transition-state theory on r²SCAN+rVV10 with PBEsol's prefactor run on one adsorbed gold atom at a step with a triangular microfacet (B type) on the (0001) surface of titanium (remark: this method missed its lab check on barriers) finished: jump rate per path over the step edge to the lower terrace at 25 °C = 75 s⁻¹, jump rate per path over the step edge to the lower terrace at 100 °C = 8800 s⁻¹, jump rate per path over the step edge to the lower terrace at 250 °C = 2e+06 s⁻¹, jump rate per path over the step edge to the lower terrace at 400 °C = 4.1e+07 s⁻¹
transition-state theory on RPBE with r²SCAN+rVV10's prefactor run on single Sb atom adsorbed at an A-type, square-microfaceted step of Au(111) (remark: the same calculation in r2SCAN+rVV10 missed its lab check on barriers) finished: jump rate per path over the step edge to the lower terrace at 25 °C = 54000 s⁻¹, jump rate per path over the step edge to the lower terrace at 100 °C = 1.8e+06 s⁻¹, jump rate per path over the step edge to the lower terrace at 250 °C = 1e+08 s⁻¹, jump rate per path over the step edge to the lower terrace at 400 °C = 9.6e+08 s⁻¹
transition-state theory on RPBE with r²SCAN+rVV10's prefactor run on lone Hf adatom at a step of Mo(110) whose edge runs along a close-packed row (remark: the same calculation in r2SCAN+rVV10 missed its lab check on barriers) finished: jump rate per path over the step edge to the lower terrace at 25 °C = 1.3e-11 s⁻¹, jump rate per path over the step edge to the lower terrace at 100 °C = 5.9e-07 s⁻¹, jump rate per path over the step edge to the lower terrace at 250 °C = 0.12 s⁻¹, jump rate per path over the step edge to the lower terrace at 400 °C = 100 s⁻¹
transition-state theory on RPBE with PBEsol's prefactor run on lone Ni adatom at a step of Nb(110) whose edge runs along a close-packed row (remark: the same calculation in r2SCAN+rVV10 missed its lab check on barriers; the slab's magnetism may be an artefact) finished: jump rate per path over the step edge to the lower terrace at 25 °C = 0.00059 s⁻¹, jump rate per path over the step edge to the lower terrace at 100 °C = 0.77 s⁻¹, jump rate per path over the step edge to the lower terrace at 250 °C = 2800 s⁻¹, jump rate per path over the step edge to the lower terrace at 400 °C = 260000 s⁻¹